According to DFT-r2SCAN, Sc$_{3}$Zr in Pmmn has a near-Fermi-level density of states (DOS, window half-width ≈ 0.4 eV) of 1.462 states/eV per atom, a G$_{Hill}$ of 34.71 GPa, an isotropic Young's modulus in the Voigt–Reuss–Hill (VRH) scheme of 88.39 GPa, a ν (Hill average) of 0.273, a longitudinal wave velocity of the polycrystalline aggregate of 5.363 km s⁻¹ and an isotropic aggregate V$_{S}$ of 2.996 km s⁻¹.

According to r2SCAN+SOC, Ir8SiGe3 in Pm has a near-Fermi-level density of states (DOS, window half-width ≈ 0.4 eV) of 0.505 states/eV per atom.

According to WC, NbMo in Pm-3m has a near-Fermi-level density of states (DOS, window half-width ≈ 0.4 eV) of 0.691 states/eV per atom.

At the DFT-r2SCAN level, ZrTi$_{6}$VN$_{4}$ in Amm2 shows a near-Fermi-level density of states (DOS, window half-width ≈ 0.4 eV) of 0.506 states/eV per atom.

According to HISS, RuO2 in Pa-3 has a near-Fermi-level density of states (DOS, window half-width ≈ 0.4 eV) of 0.266 states/eV per atom.

At the DFT-r2SCAN level, Ta$_{4}$Pb$_{4}$SeS$_{7}$ in Cm shows a near-Fermi-level density of states (DOS, window half-width ≈ 0.4 eV) of 0.338 states/eV per atom and a formation energy referenced to the P63/mmc phases of TaPbSe$_{2}$ and TaPbS$_{2}$ of 1.840 meV per atom.

At the OFR2 level, MgRuNiGa in F-43m shows a near-Fermi-level density of states (DOS, window half-width ≈ 0.4 eV) of 0.441 states/eV per atom.

At the DFT-PBEsol level, a tin atom occupying a bismuth lattice site (SnBi) in Gd$_{6}$FeBi$_{2}$ in P-62m (1 of 6 replaced) (remark: doubtful) shows a near-Fermi-level density of states (DOS, window half-width ≈ 0.4 eV) of 2.181 states/eV per atom, an electron spin polarization in an energy window around E$_{F}$ of -49.11 %, a total spin magnetic moment of the cell of 131.8 μ_B and a highest spin moment of any atom of 7.315 μ_B.

At the DFT-r2SCAN level, B2 PdCu in Pm-3m shows a near-Fermi-level density of states (DOS, window half-width ≈ 0.4 eV) of 1.015 states/eV per atom.

According to DFT-PBEsol, a neutral Sr vacancy in Sr2RuRhGe2 in P-4m2 (24-atom cell) has a near-Fermi-level density of states (DOS, window half-width ≈ 0.4 eV) of 0.469 states/eV per atom.

According to DFT (LDA), the neutral calcium vacancy (VCa) in Ca$_{3}$LaY$_{3}$Te$_{8}$ in R-3m (periodic cell with 30 atoms) has a near-Fermi-level density of states (DOS, window half-width ≈ 0.4 eV) of 0.232 states/eV per atom.

At the DFT-r2SCAN level, Hf$_{3}$Zr$_{2}$N$_{4}$ in C2/m shows a near-Fermi-level density of states (DOS, window half-width ≈ 0.4 eV) of 0.373 states/eV per atom.

At the DFT-HSE06 level, an antimony atom occupying a tin lattice site (SbSn) in Y$_{5}$Ga$_{2}$Sn in Fmmm (1 of 4 replaced) shows a near-Fermi-level density of states (DOS, window half-width ≈ 0.4 eV) of 0.694 states/eV per atom.

At the HISS level, Sr2Pt3AuSi4 in P-4m2 shows a near-Fermi-level density of states (DOS, window half-width ≈ 0.4 eV) of 0.332 states/eV per atom.

According to DFT-PBEsol, a neutral indium-on-yttrium antisite defect (InY) in Y$_{3}$AgIn$_{5}$ in P31m (periodic cell with 27 atoms) has a near-Fermi-level density of states (DOS, window half-width ≈ 0.4 eV) of 0.464 states/eV per atom.

According to rMS-RPBEl, rock salt ZrC in Fm-3m has a near-Fermi-level density of states (DOS, window half-width ≈ 0.4 eV) of 0.148 states/eV per atom.